{"compound": "trigonal TiHf3Se5Te3", "space_group": "P3m1", "method": "LDA", "theoretical VBM–CBM gap [eV]": 0.00}
{"compound": "rhombohedral GaIn3AsP3", "space_group": "R3m", "method": "HISS", "theoretical VBM–CBM gap [eV]": 1.30}
{"compound": "monoclinic SnCdSiO5", "space_group": "C2/c", "system": "ε_[001] = -1.6%, uniaxial", "method": "r2SCAN", "theoretical VBM–CBM gap [eV]": 3.14}
{"compound": "plattnerite (lead dioxide)", "system": "(100)-plane biaxial strain: -1.2%", "method": "QSGW", "remark": "doubtful: the step to a band edge, which was taken from another method's bands, may not hold here", "theoretical VBM–CBM gap [eV]": 0.67, "experiment": "unstrained PbO2 (β, P42/mnm): optical gap 1.7 eV"}
{"compound": "orthorhombic GaSc2N3", "space_group": "Pmmm", "method": "HSE06", "theoretical VBM–CBM gap [eV]": 1.68}
{"compound": "tetragonal Ru2GaV", "space_group": "P4/mmm", "method": "HSE12s", "theoretical VBM–CBM gap [eV]": 0.00}
{"compound": "rhombohedral lithium aluminum disulfide", "space_group": "R-3m", "system": "in the unit cell of LiRhS2", "method": "TPSSh", "theoretical VBM–CBM gap [eV]": 3.24}
{"compound": "orthorhombic WNb2Si6", "space_group": "C222", "method": "optB88-vdW", "theoretical VBM–CBM gap [eV]": 0.00}